DFT results

Compound; Space group; Method; Free-carrier plasma frequency [eV]; Root mean square (RMS) electron velocity on the Fermi surface [×10⁵ m/s]; Bulk resistivity × electron mean free path [×10⁻¹⁶ Ω m²]; Smallest intraband plasma frequency [eV]; Largest principal plasma frequency [eV]; Best-axis ρλ [×10⁻¹⁶ Ω m²]
orthorhombic Pt-Au compound PtAu5; Cmmm; r2SCAN; 7.43; 10.3; 9.81; 7.28; 7.71; 8.23
YTa2Ru3; P4/mmm; r2SCAN; 2.64; 3.96; 33.7; 1.46; 3.06; 24.9
hexagonal YRh3Si2 (yttrium rhodium silicide); P6/mmm; r2SCAN; 4.94; 7.79; 17.0; 2.83; 7.56; 8.03
Pd7In5; C2/m; r2SCAN; 5.84; 8.26; 12.5; 4.95; 6.72; 10.0